Simulation summary

crystal & symmetry & system & theory & result \\
\hline
MoWGa4Sb2O16 & Immm & - & DFT (PBEsol) & heat of formation -1.8 eV/atom \\
IrSiTe & P21/c & (100) surface, 11.5 Å film & HSE06 hybrid DFT & average nearest-neighbour interatomic distance 2.432 Å; height difference between the highest and lowest nuclei in the film 9.958 Å; minimum distance between any two atoms 2.294 Å \\